First-principles data

| Compound | Symmetry | System | Theory | Result |
|---|---|---|---|---|
| indium(I) iodide | - | atomically thin sheet | MACE-MPA-0 (machine-learned potential) | lowest zone-centre optic mode frequency (negative when imaginary) 25.65 cm⁻¹ |
| Al2ScSb3 | P-6m2, #187 | - | PET-OMAD-S (machine-learned potential) | lowest zone-centre optic mode frequency (negative when imaginary) 70.98 cm⁻¹ |
| GeSi3C3Sn | P3m1, #156 | - | PET-OMat-S (machine-learned potential) | lowest zone-centre optic mode frequency (negative when imaginary) 83.92 cm⁻¹ |
| niobium nitride | I41md, #109 | - | PET-OMat-S (machine-learned potential) | lowest zone-centre optic mode frequency (negative when imaginary) 201.7 cm⁻¹ |
| Sn2CGe | Pmn21, #31 | - | PET-MAD-S 1.6 (machine-learned potential) | lowest zone-centre optic mode frequency (negative when imaginary) 56.51 cm⁻¹ |
| GaInTe2 | I4/mcm, #140 | +2.4% (001) biaxial strain | CHGNet 0.3.0 (machine-learned potential) | lowest zone-centre optic mode frequency (negative when imaginary) -38.62 cm⁻¹ |
| rhombohedral Sb | R-3m | +6.75% shear strain between [0001] and [1-100] | PET-OMat-S (machine-learned potential) | lowest zone-centre optic mode frequency (negative when imaginary) 101.0 cm⁻¹ |
| calcium plumbate | Pbam, #55 | - | PBEsol | lowest zone-centre optic mode frequency (negative when imaginary) 75.13 cm⁻¹; orientationally averaged electronic relative permittivity εr,∞ 4.713; directionally averaged long-wavelength refractive index 2.171 |